DFT results

SnPdF₆ (No. 166) | HSE06 hybrid DFT | unit-cell edge length a 7.273 Å | unit cell dimension c 6.985 Å | volumetric mass density 5.280 g/cm3 | mean nearest-neighbour distance 2.005 Å | mean interatomic distance between tin and its 12 nearest neighbouring atoms 2.728 Å
Fe₂YLaCGe₂(010) slab (No. 8), 10.0 Å thick film | r2SCAN meta-GGA (remark: doubtful) | surface energy γ 1.61 J m-2
europium (No. 194) | HSE06 hybrid DFT | total magnetic moment per atom 7.83 Bohr magnetons per atom
Sn₂VSe₆ (No. 12) | rev-vdW-DF2 | electronic DOS in a window of about ±0.2 eV centered on the Fermi energy 0.543 states/eV per atom | spin polarization near E_F 47.68 % | maximum spin magnetic moment on a single atom 0.867 μ_B
ZnTiNb2O8 (P2), neutral Ti interstitial, 24-atom cell | r2SCAN+rVV10 | total spin magnetic moment of the cell 2.056 μ_B | maximum spin magnetic moment on a single atom 0.651 μ_B
PdAuIn2, (110) film, about 12 Å thick | HSE06 hybrid DFT | calculated energy gap 0.00 eV
Zn₂Rh₂Sr(100) slab (No. 139), 4.3 Å thick film | HSE06 hybrid DFT | calculated energy gap 0.00 eV
Co2PtNiAl4 (R-3m), neutral Al-on-Pt antisite, 32-atom cell | HSE06 hybrid DFT | electronic DOS in a window of about ±0.4 eV centered on the Fermi energy 0.154 states/eV per atom | spin polarization near E_F 14.50 % | maximum spin magnetic moment on a single atom 1.577 μ_B
TiGaCr₃Se₈ (No. 160) | B3LYP | calculated widest DOS gap near the Fermi level E_F 1.059 eV | calculated energy gap between occupied and unoccupied states 1.059 eV | maximum spin magnetic moment on a single atom 3.022 μ_B
BaHOBr (Pnma), (010) surface, 4.3 Å film | DFT (PBEsol) | EA 2.07 eV
ZrNb2MoS8 (Pmm2) | HSE06+D3(BJ) | formation enthalpy -1.26 eV/atom
CuRaB₂O₅ (No. 5), Al_Cu, dopant: Al, 20% | PBEsol+U | total spin magnetic moment of the cell 3 μ_B | maximum spin magnetic moment on a single atom 0.714 μ_B
purple plague (AuAl₂) (No. 225), Cu_Al, site fraction 1/32 | DFT-LDA (remark: doubtful: it includes the strain energy of another functional's geometry) | substitutional energy 1.11 eV
Ag₅Sc₄Mg (No. 123) | r2SCAN+D3(BJ)-ATM | formation enthalpy -0.26 eV/atom
Rh₅Ir₄ (No. 139) | DFT (PBEsol) | electronic DOS in a window of about ±0.4 eV centered on the Fermi energy 1.109 states/eV per atom
γ-GaSe (R3m), Hf substituting for Ga (site 2 of 2), 1 in 14 | M08-HX | calculated energy gap between occupied and unoccupied states 2.724 eV | total spin magnetic moment of the cell 1 μ_B | maximum spin magnetic moment on a single atom 0.474 μ_B
Cu₂K₄AsSb (No. 38) | DFT (PBEsol) | unit-cell edge length a 6.075 Å | b 10.24 Å | unit cell dimension c 7.583 Å | volumetric mass density 3.379 g/cm3 | mean nearest-neighbour distance 2.869 Å | mean interatomic distance between copper and its 3 nearest neighbouring atoms 2.487 Å
Y₅SiSe₅ (No. 2), neutral Seᵢ, 33-atom supercell, referenced to the pure elements | r2SCAN+rVV10 (remark: doubtful: it includes the strain energy of another functional's geometry) | E_f 0.49 eV
Ag₂ScY₃(110) slab (No. 123), 5.0 Å thick film | HSE03 | calculated energy gap 0.00 eV
BiTeS (No. 12) | DFT (PBEsol) (remark: doubtful: the k-mesh, or the interpolation on it, may be too coarse) | lowest Γ-point phonon frequency excluding acoustic modes (imaginary reported as negative) 26.18 cm⁻¹
SnGe₂SiSeS₇ (No. 1) | HSE06 hybrid DFT | formation enthalpy -0.45 eV/atom
PtRh₂V (No. 40), neutral Rh_V, 32-atom supercell, referenced to the pure elements | DFT (PBEsol) | E_f 2.13 eV
Rb2MgZn2Se4 (C2/m), (010) surface, 4.0 Å film | DFT (PBEsol) | ionisation energy 4.84 eV
W₃Ti₂C₂N₃ (No. 156), O_C (next to 6 W), site fraction 1/8 | HSE06 hybrid DFT | electronic DOS in a window of about ±0.4 eV centered on the Fermi energy 0.260 states/eV per atom | spin polarization near E_F -19.94 % | total spin magnetic moment of the cell 6.35 μ_B | maximum spin magnetic moment on a single atom 0.595 μ_B